Calculated properties

Na3Li3Sc2F12 (space group Ia-3d) by HSE06 => theoretical E_g^dir 9.52 eV, theoretical band gap with SOC 9.41 eV